At the rev-vdW-DF2 level, MgCa5 (No. 123) shows a DOS near E_F (about ±0.4 eV) of 1.138 states/eV per atom.